DFT results

At the r2SCAN+U level, LiMoO2 (space group R-3m) shows a mean Bader basin volume (Li) of 3.1 Å³, a mean Bader basin volume (Mo) of 11.8 Å³ and a mean Bader basin volume (O) of 12.9 Å³.